Calculated properties

Formula; Space group; System; Theory; Remark; Surface energy [J/m²]
Ni2Fe7 (12-33) surface; P-3m1, no. 164; -; DFT (r2SCAN); -; 2.5
Al3Cu7Ca2 (1 0 1) surface; P2/m, no. 10; -; DFT (r2SCAN); -; 1.2
In4BaSe7 (1 0 2) surface; Pc, no. 7; -; r2SCAN+rVV10; -; 0.5
Zr2Fe3Al; P63/mmc; (20-23) surface; DFT (r2SCAN); -; 2.3
HfFe6Ge6; P6/mmm; (10-11) surface; DFT (r2SCAN); -; 1.4
In2AuZr5 (0 0 1) surface; P4/mmm, no. 123; -; DFT (PBEsol); -; 1.8
UPb2CaO6 (1 1 1) surface; P21/c, no. 14; -; DFT (r2SCAN); perhaps lowered by a distortion; 0.6
CdRb2O2 (1 0 0) surface; Pbcn, no. 60; -; DFT (r2SCAN); -; 0.3
Hg2AgBS4 (0 1 0) surface; Pmn21, no. 31; -; r2SCAN+rVV10; -; 0.4
LaYAl4; F-43m; (210) surface; DFT (r2SCAN); -; 1.3
SnTi3O8 (0 1 0) surface; P2, no. 3; -; DFT (r2SCAN); -; 1.3
CuTi4O2 (10-17) surface; R-3m, no. 166; -; DFT (r2SCAN); -; 1.5
Sc3TaRu4; I4/mmm; (100) surface; DFT (r2SCAN); -; 2.4
AlZr4N2 (1 1 0) surface; Cmcm, no. 63; -; DFT (r2SCAN); -; 1.9
SnZrSrBaO6 (2 1 1) surface; F-43m, no. 216; -; DFT (r2SCAN); -; 1.5
Nb3Ti5 (1 0 4) surface; P4/mmm, no. 123; -; DFT (PBEsol); -; 1.9
Mg3SeS2 (01-11) surface; P-3m1, no. 164; -; DFT (r2SCAN); -; 0.6
NbTbEuCaO6 (0 0 1) surface; P-1, no. 2; -; DFT (r2SCAN); -; 1.1
SrMo2O4(AsO4)2; P21/c; (010) surface; r2SCAN+rVV10; -; 0.5
PbHgNa2 (0 0 1) surface; Cmcm, no. 63; -; r2SCAN+rVV10; -; 0.5
Te2Se3Br (0 2 -1) surface; P-1, no. 2; -; r2SCAN+rVV10; -; 0.2
Zr3O3N2 (0 2 3) surface; Cmcm, no. 63; -; DFT (r2SCAN); -; 1.2
WZrLi2O6 (01-15) surface; R3, no. 146; -; DFT (r2SCAN); -; 1.3
Al4InCuS8 (1 0 0) surface; F-43m, no. 216; -; DFT (r2SCAN); may be polar; 0.4
chalcopyrite CuGaSe2; I-42d; (102) surface; DFT (r2SCAN); -; 0.5
MnSrSb2 (1 0 3) surface; P4/nmm, no. 129; -; DFT (r2SCAN); -; 0.6
Pd3Te (1 3 0) surface; I-4, no. 82; -; r2SCAN+rVV10; perhaps lowered by a distortion; 1.1
ordered CuAlSe1.5S0.5 (0 0 1) surface; C2, no. 5; -; r2SCAN+rVV10; -; 0.7
Al2BeO4 (1 2 1) surface; Pnma, no. 62; -; DFT (r2SCAN); -; 2.0
CsAs2Te4 (0 1 1) surface; P1, no. 1; -; r2SCAN+rVV10; -; 0.2
MAX-phase SnHf2N (20-21) surface; -; -; DFT (r2SCAN); -; 1.4
ErHSe (10-11) surface; P-6m2, no. 187; -; r2SCAN+rVV10; may be polar; 1.8